Simulation summary

Crystal	System	Method	Remark	Result
polar α-In₂Se₃-type monolayer In₂Te₃ covered with a monolayer of HfSe₂	(2×2)/(√3×√3)R30° supercell, polar layer strained to match, polarization pointing toward HfSe₂ on its tetrahedral side	rev-vdW-DF2	not checked against measurements; rough, as the gap is nearly or fully closed	ΔE_v (HfSe₂ edge minus polar-layer edge) -0.489 eV; valence band edge E_v of HfSe₂ referenced to the vacuum level beneath the polar layer -6.067 eV; conduction-band offset (CBO) of HfSe₂ with respect to the polar layer -0.647 eV; HfSe₂ CB edge vs. vacuum below the polar layer -5.580 eV
monolayer PtS2 on a polar monolayer of CuGaP2Se6	√3×√3 on 1×1 cells, rotated by 30°, the polar layer strained to fit, the polar layer's dipole away from PtS2, which lies on its side without the Cu	HSE06 on r²SCAN+rVV10 geometries	not checked against measurements; the polarity is only the starting one, as the polar layer doesn't keep both	ΔE_v (PtS₂ edge minus polar-layer edge) -1.162 eV; valence band edge E_v of PtS₂ referenced to the vacuum level beneath the polar layer -6.653 eV; conduction-band offset (CBO) of PtS₂ with respect to the polar layer -0.191 eV; PtS₂ CB edge vs. vacuum below the polar layer -4.093 eV